First-principles data

| Crystal | Space group | Theory | Cell volume per atom [A^3/atom] |
|---|---|---|---|
| SrMo2O6 | Pnma | r²SCAN | 12.9 |
| NiCu4P2 | Pbcm | r2SCAN+rVV10 | 11.8 |